First-principles data

CH3CH(CH3)OH* → CH3CH(CH2)OH* + H* on Ru(0001) precovered with 5.9 Cl/nm², slab area 1.02 × 10⁻¹⁴ cm² per cell / harmonic transition-state theory on RPBE//rev-vdW-DF2 (remark: any barrier to entering the layer is left out; may be too fast, as any rise to the separated fragments isn't counted) / log10 of the reaction probability per collision from the gas (300 °C, if the layer doesn't block it) -14.3